First-principles data

Compound  Space group  Case  Theory  Remark  Result
SnNb2MoS8  P3m1  Bi at the Nb position (site 2 of 2), 1 out of 6  DFT (PBEsol)  doubtful: a missing or small moment may come from starting with too little spin, or none  mean density of states in a window of roughly ±0.4 eV centred on E_F 0.362 states/eV per atom; net magnetic moment of the simulation cell (spin only) 0.000 Bohr magnetons; largest atomic spin magnetic moment 0.000 Bohr magnetons
Mg4CuGa  C2/c  neutral native Mg interstitial, 24-atom supercell, elemental reference states  r2SCAN+SOC  doubtful: it includes the strain energy of another functional's geometry  defect formation energy 1.0 eV
Nb2CSSe  -  neutral S vacancy defect in a sheet, 35-atom supercell, elemental reference states  DFT (PBEsol)  -  defect formation energy 2.2 eV
AgGaTe2  P21/c  -  HSE06 hybrid DFT  -  min. internuclear distance 2.633 Å
ordered BiSbS1.5Te1.5  Pm  two-dimensional crystal, number of layers: 1  HSE06+D3(BJ)  -  computed electronic band gap 1.1 eV
CsSbF4  C2  O at the F position (1-fold site), 1 out of 16  SevenNet-0 (machine-learned potential)  -  substitution energy 2.2 eV
Mg2Si  P4/nmm  (100) facet, 10.3-Å-thick slab  HSE06 hybrid DFT  -  mean density of states in a window of roughly ±0.2 eV centred on E_F 0.203 states/eV per atom
Pd5Se8  I-4m2  neutral Pd on the Se site (3-fold site), 26-atom host supercell  r2SCAN+SOC  -  mean density of states in a window of roughly ±0.4 eV centred on E_F 0.436 states/eV per atom
AlVO4  C2/m  -  r2SCAN meta-GGA  -  formation energy per atom -2.9 eV per atom
CaNi3Al2  P6/mmm  neutral Al on the Ni site, 36-atom supercell, elemental reference states  SevenNet-0 (machine-learned potential)  -  defect formation energy 0.0 eV
Nb2C  P-3m1  (10-10) facet, 10.8-Å-thick slab  DFT (PBEsol)  -  E_vac − E_F 3.4 eV
ordered Ba1.5Sr0.5MgSi2O7  Cm  -  DFT (PBEsol)  -  cell volume per atom 15 Å^3/atom